## CoNiGeSi (space group #11), -3% isotropic strain within the (001) plane
DFT-PBEsol results
E_strained − E_unstrained: 21.40 meV atom⁻¹
mean biaxial stress (tension positive): -9.466 GPa

## palladium diphosphide (PdP2) (space group #15), +1% isotropic strain within the (001) plane
DFT (LDA) results
E_strained − E_unstrained: 2.155 meV atom⁻¹
mean biaxial stress (tension positive): 2.120 GPa

## Bi2InSbTe6, free-standing 2D crystal, strained +1% along both in-plane axes
MACE-MPA-0 (machine-learned potential) results
E_strained − E_unstrained: 1.297 meV atom⁻¹
mean normal membrane stress (tension positive): 0.611 N/m

## Sc5Al2N7 (space group R-3m), +3% uniaxial strain along [11-20]
DFT-PBE results
E_strained − E_unstrained: 9.668 meV atom⁻¹
uniaxial stress (tension positive): 9.675 GPa

## tetragonal hafnium oxide, under biaxial strain of +1.6% in the (001) plane, other dimensions fixed
DFT-PBEsol results
E_strained − E_unstrained: 10.24 meV atom⁻¹
mean biaxial stress (tension positive): 9.650 GPa

## Sn4GeSi3 (space group R3m), -1% biaxial strain in the (0001) plane
GFN1-xTB (tight binding) results
E_strained − E_unstrained: 1.400 meV atom⁻¹
mean biaxial stress (tension positive): -0.555 GPa

## SnSi3Ge4 (space group Amm2), +2.4% uniaxial strain along [010]
MACE-MPA-0 (machine-learned potential) results
E_strained − E_unstrained: 3.497 meV atom⁻¹
uniaxial stress (tension positive): 1.957 GPa

## Co4GeSi3 (space group R3), -1.5% biaxial strain in the (0001) plane
DFT-r2SCAN results
E_strained − E_unstrained: 6.702 meV atom⁻¹
mean biaxial stress (tension positive): -6.664 GPa

## BeZn3S4 (space group #156), +2% isotropic strain within the (11-20) plane
PET-OMat-S (machine-learned potential) results
E_strained − E_unstrained: 6.745 meV atom⁻¹
mean biaxial stress (tension positive): 2.813 GPa

## gallium telluride (GaTe), free-standing 2D crystal, uniaxial Δa/a_0 = -0.75%, with a the shortest lattice vector
DFT-PBEsol results
E_strained − E_unstrained: 0.444 meV atom⁻¹
uniaxial stress (tension positive): -0.450 N/m

## CoCrCl6, free-standing 2D crystal, ε_xx = +4%, other strain components zero, x ∥ shortest lattice vector
MACE-MPA-0 (machine-learned potential) results
E_strained − E_unstrained: 3.305 meV atom⁻¹
uniaxial stress (tension positive): 0.724 N/m

## barium zincate (BaZnO2) (space group #152), -0.75% isotropic strain within the (0001) plane
rigid-ion Morse (force field) results
E_strained − E_unstrained: 0.659 meV atom⁻¹
mean biaxial stress (tension positive): -0.820 GPa

## In2Al4N5P (space group P3m1), +0.5% biaxial strain in the (0001) plane
PET-MAD-S 1.6 (machine-learned potential) results
E_strained − E_unstrained: 0.575 meV atom⁻¹
mean biaxial stress (tension positive): 1.364 GPa

## B2NAs (space group #115), +1% isotropic strain within the (110) plane
DFT-r2SCAN results
E_strained − E_unstrained: 2.678 meV atom⁻¹
mean biaxial stress (tension positive): 4.667 GPa

## ordered Sn0.5Si0.5O2 (space group #65), [100]–[001] shear strain: +1.8%
DFT-PBE results
E_strained − E_unstrained: 2.036 meV atom⁻¹
σ_shear: 3.524 GPa

## BiSbTe3 (space group #160), -2.25% isotropic strain within the (0001) plane
PBE+D3(BJ) results
E_strained − E_unstrained: 7.226 meV atom⁻¹
mean biaxial stress (tension positive): -1.617 GPa